First-principles data

α-lithium iodate
functional: r²SCAN
remark: of the electrons alone, at long wavelengths
n: 1.85
birefringence δ: 0.130
measured: refractive index 1.86 (single crystal), size of the birefringence 0.15 (α, single crystal, approximate, no - ne)

ordered scheelite-type bismuth iron molybdate
functional: GGA-PBE
remark: of the electrons alone, at long wavelengths
n: 2.47
birefringence δ: 0.184

BaGa2Si2O8 in C2/c
functional: r2SCAN0
remark: of the electrons alone, at long wavelengths
n: 1.59
birefringence δ: 0.0154

CdCl2-type nickel(II) iodide in R3̄m
functional: PBE+U
remark: of the electrons alone, at long wavelengths
n: 2.21
birefringence δ: 0.577